Calculated properties

| Formula | Space group | Case | Theory | Remark | Result |
|---|---|---|---|---|---|
| 4-layer stack of BN in Ab Bc Cb Bc stacking | - | atomic planes listed from the bottom, A/B/C for anions and a/b/c for cations | rev-vdW-DF2 | not checked against measurements; this method probably binds layers somewhat too strongly | Eb per interface 21.03 meV/Å^2 |
| Si(100)-(2×1), with one Br on each dimer atom | - | one impact of a neutral 25 eV Xe atom, incident along the normal, on a line that passes 0.93 Å from Br 2.1 Å above the top and 0.70 Å from Si at the top, slab at 0 K, at the moment of the greatest force on the projectile | RPBE on r2SCAN geometries | not checked against measurements; one trajectory, not a mean | potential energy referenced to the undisturbed surface and a distant projectile 9.46 eV |
| the reaction Al(N(CH3)2)(EtCp)* → Al(EtCp)* + N(CH3)2* on Al/Co-terminated CoAl(110) | - | - | harmonic transition-state theory on RPBE//rev-vdW-DF2 | an adsorbate's ring lies on the surface, and has nearly left its metal | log10(k1/s⁻¹), forward step, T = 200 °C 6.3; log10(k1/s⁻¹), forward step, T = 300 °C 7.5; log10(k1/s⁻¹), forward step, T = 400 °C 8.4 |
| amorphous In-Ga mixed oxide with a molar In-to-Ga ratio of 1:2 | - | O atom (bonded to 2 In and 1 Ga; 3.77 Å from the defect) at interstitial H (charge +1; as a hydroxyl; nearest metals Ga at 2.4 Å, Ga at 2.5 Å, In at 2.5 Å, Ga at 2.6 Å and In at 2.8 Å) | DFT-r2SCAN | such values missed their lab check; a learned potential made the glass | ¹⁷O quadrupole coupling constant (C_Q) 4.24 MHz; EFG asymmetry parameter η 0.58 |
| clean (010) surface of the β polymorph of Ga₂O₃ | - | band of the antisymmetric Si-C stretch of CH3 bonded to Si (mixed with the rock of CH3 bonded to Si; one mode per cell) at the reacting site after the step SiMe3(NMe2) → SiMe3* + NMe2*, cell area 1.4 nm² | r2SCAN+rVV10 | not checked against measurements; the product may have lower forms | out-of-plane IR intensity per cell 0.8 km/mol |
| HCOOH* → CHOH* + O* on Cp-precovered Ru(0001) (1.9 Cp/nm²) | - | surface cell area 1.59 nm² | harmonic transition-state theory on r2SCAN+rVV10//rev-vdW-DF2 | the same calculation in rev-vdW-DF2 missed its lab check on clean surfaces' barriers; an adsorbed state may be short-lived | log10 of the site-normalized backward rate constant in s⁻¹ at unit coverages, 300 °C 0.6 |
| Hf₀.₅Zr₀.₅O₂ in the tetragonal P42/nmc phase with S at an anion-site fraction of 1.56% | - | unstressed, disorder represented by a single Hf₁₆Zr₁₆O₆₃S quasirandom cell | r2SCAN+rVV10 | - | effective coordination of Hf atoms 6.4; average bond length of Hf 2.132 Å; effective coordination of Zr atoms 6.2; average bond length of Zr 2.139 Å; effective coordination of O atoms 3.2; average bond length of O 2.135 Å |
| a-InGaZnO (In:Ga:Zn = 3:2:1) | - | O atom (bonded to 2 In and 1 Zn; to 2 In and 2 Zn without the defect; 2.84 Å from the defect) at interstitial H (charge +1; as a hydroxyl; nearest metals Ga at 2.4 Å, Zn at 2.4 Å, Zn at 2.6 Å, In at 2.6 Å and In at 2.7 Å) | LAK on r2SCAN geometries | such values missed their lab check; a learned potential made the glass | ¹⁷O quadrupole coupling constant (C_Q) 4.44 MHz |
| gas-phase silylation TaH3Cp2 + SiH4 → TaH2(SiH3)Cp2 + H2 | - | - | ωB97X-D3(BJ) | - | length of the newly formed Ta–Si bond in the first product 2.58 Å; Mayer bond index for the Ta-Si bond formed in the first product 0.92; partial atomic charge (Hirshfeld) on Ta in product 1 0.25 e; internuclear distance R(H–H) of the bond created in the second product 0.76 Å; Mayer bond order of the new H-H bond in the second product 1.00 |
| antiferrodistortive strontium titanate | - | Ir dopant on a Ti site, charge +2, spin 3/2, about C1 symmetry, nucleus: O with 1 Ir at 1.92 Å, 1 Ti at 2.06 Å and 2 Sr at 2.69 to 2.72 Å, 1.92 Å from the atom with the most spin | DFT-HSE06 | some of the distortion may be the host's own | ¹⁷O hyperfine coupling (Axx + Ayy + Azz)/3 -4.13 MHz; A_dip(¹⁷O) (A∥ = A_iso + 2A_dip) 5.22 MHz; CQ(¹⁷O) -5.33 MHz; EFG asymmetry parameter η 0.02; Voronoi spin population of the atom 0.181 electrons; s-orbital spin population in the atom's PAW sphere 0.003 electrons |
| H⁺ release from [Ru(C₂H₃N₃)₂(H₂O)₄]³⁺ to form [Ru(C₂H₃N₃)₂(OH)(H₂O)₃]²⁺ in aqueous solution | - | ligand, in any protonation state: 1,2,4-triazole | r2SCAN-D4/SMD//B3LYP-D4 with 12 explicit outer waters | the same calculation in ωB97M-V/SMD missed its lab check; the method's mean absolute error on like measurements is 2.6 log units | pK_a at 25 °C -2.9 |
| decomposition of surface-bound CH₂CNHCH₂ to surface-bound CH₂CNHCH and hydrogen adatom on Ni(111) | - | - | harmonic transition-state theory on r2SCAN+rVV10//rev-vdW-DF2 | the same calculation in rev-vdW-DF2 missed its lab check on barriers | log10(k1/s⁻¹), forward step, T = 200 °C 9.4; log10(k1/s⁻¹), forward step, T = 300 °C 10.1; log10(k1/s⁻¹), forward step, T = 400 °C 10.6; log10 of the site-normalized backward rate constant in s⁻¹ at unit coverages, 300 °C 8.0 |
| the gas-phase dissociative ionization e⁻ + ZnCl2(NCMe) → ZnCl(NCMe) + Cl⁺ + 2 e⁻ | - | NCMe: acetonitrile | CCSD(T)//ωB97X-D3(BJ) | not checked against measurements | thermodynamic energy threshold E_thr at 0 K 17.58 eV |
| Al(C₂H₅)₂Cl adsorbed on the Al-terminated Al₃Ta(110) surface | - | - | detailed balance with unit sticking on optB88-vdW//rev-vdW-DF2 | the same calculation in rev-vdW-DF2 missed its lab check on binding energies; some starts fell apart, so it may be short-lived | log₁₀ of the desorption rate coefficient in s⁻¹ at 200 °C 0.7 |
| a single Nb adatom on bare GaN(10-10) | - | - | r2SCAN+rVV10 | - | adatom–N bond length (shortest) at the lowest-barrier diffusion transition state 1.92 Å; zTS − z_top(clean) for the lowest-barrier hop 1.85 Å; Bader charge at the transition state of the lowest-barrier hop 0.77 e; unsigned Hirshfeld spin moment of the adatom in the transition state for the easiest hop 2.69 μ_B |
| CH₃CH(CH₃)OH(ads) → CH₃CH(CH₃)O(ads) + H(ads) on Rh(111) with 1.3 nm⁻² of preadsorbed hexafluoroacetylacetonate | - | 1.57 nm² cell, hfac: hexafluoroacetylacetonate | optB88-vdW//rev-vdW-DF2 | the same calculation in rev-vdW-DF2 missed its lab check on clean surfaces' barriers; the barrier may be too high, as the path starts above the reactants' lowest state | energy barrier for the surface reaction from the adsorbed initial state 1.21 eV |
| 3C-SiC (F-43m) with Se on 6.25% of the C sites (3.0×10²¹ cm⁻³) | - | periodic array of neutral dopants, at the undoped r2SCAN lattice, no spin-orbit coupling | DFT-r2SCAN | not checked against measurements | energy shift of the top of the valence band on doping, with the cores of the host atoms lined up -0.146 eV; valence-band-edge spectral weight after doping 97 %; proportion of the VBM wavefunction residing on Se 8.0 %; conduction-band shift ΔEc relative to the undoped crystal, aligned at the host cores -0.329 eV; spectral weight retained by the conduction band edge 98 %; fraction of the conduction band edge state on selenium 4.4 % |
| low quartz (silica) | - | B–S defect pair (B_Si–S_O), charge +2, spin 1/2, about C1 symmetry, nucleus: O with 1 S at 1.58 Å and 1 Si at 1.74 Å, 1.58 Å from the atom with the most spin | DFT-HSE06 | - | ¹⁷O A-tensor eigenvalue of smallest magnitude 9.80 MHz; intermediate-magnitude principal value of the ¹⁷O hyperfine tensor 10.6 MHz; principal component of A(¹⁷O) with the largest absolute value -89.3 MHz; A_iso^core(¹⁷O) 27.5 MHz |
| monoclinic ZrO2 | P21/c | Cr on Zr's site, charge -1, spin 3/2, about C1 symmetry | PBEsol on HSE06 geometries | - | integrated spin density summed over all Cr sites 2.81 electrons; integrated spin density summed over all O sites 0.14 electrons; integrated spin density summed over all Zr sites 0.06 electrons |
| TaCl₅ adsorbate on the (110) face of fluorinated rutile TiO₂, 5.2 terminal F/nm² and 5.2 bridging F/nm² | - | intact molecule, surface coverage 0.87 nm^-2 | r2SCAN+rVV10 | the surface is metastable, as it has a lower form | shortest bond from adsorbate Ta to surface F 2.27 Å; largest change in Ta-Cl bond length on adsorption 0.061 Å |
| a-InGaZnO (In:Ga:Zn = 3:1:1) | - | In atom (bonded to 5 O at 2.03 to 2.48 Å), quenched structure 5, no defects | r2SCAN with semicore states | such values missed their lab check, which had only other elements; a learned potential made the glass | C_Q (e²qQ/h) of ¹¹⁵In 287 MHz |
| rutile SnO2 | P42/mnm | Ir on Sn's site, net spin 1 μB at charge +2 and 2 μB at charge +1 | DFT-r2SCAN | one charge would lose its carrier to a band; such values missed their lab check | effective phonon frequency ħΩ for charge state +2 in the +2/+1 configuration coordinate diagram 39 meV; reorganization energy in charge state +1, from the optimized geometry of charge state +2 0.62 eV; Huang–Rhys factor for lattice relaxation after the charge-state change +2 → +1, evaluated in charge state +1 12; effective phonon frequency ħΩ for charge state +1 in the +2/+1 configuration coordinate diagram 42 meV; emission FWHM at 0 K for electron capture in charge state +2 0.45 eV |
| amorphous In-Ga-Zn oxide (In:Ga:Zn = 4:1:1) | - | O atom (bonded to 1 In, 1 Ga and 1 Zn; 3.25 Å from the defect) at an O vacancy holding one H (charge +1; as H on metal; the missing O was bonded to 2 In, 1 Ga and 1 Zn; nearest metals Ga at 1.6 Å, Zn at 2.1 Å, In at 2.4 Å, In at 2.5 Å and Ga at 3.2 Å) | HSE06 on r2SCAN geometries | such values missed their lab check; a learned potential made the glass | ¹⁷O quadrupole coupling constant (C_Q) 5.38 MHz |
| Pt(111)/m-HfO₂(010)/Pt(111) MIM stack | - | Hf atom (bonded to 4 O at 1.97 to 2.08 Å, 1 Pt at 2.67 Å and 1 N at 2.74 Å; bonded to the added N; 2.5 Å into the monoclinic HfO2(010) from the electrode's outer plane) at interstitial N (1.2 Å outside the electrode's outer plane) in a stack | LAK ΔSCF on r2SCAN geometries | atoms' shifts narrowly missed their lab check; one small model of the interface; the shift's zero is unsure by a few tenths of an eV; the frozen core made Hf's shifts 21% too large in test molecules | ΔBE(Hf 4f) vs. the defect-free m-HfO₂(010) mean at 3–5.5 Å from the metal -0.46 eV |